crystal & space group & system & theory & strain energy [meV/atom] & average in-plane stress (σ$_{xx}$ + σ$_{yy}$)/2 (tensile > 0) [GPa] \\
\hline
In$_4$BP$_5$ & Cm & under biaxial strain of +2% in the (001) plane, other dimensions fixed & PET-OMAD-S (machine-learned potential) & 8.715 & 3.029 \\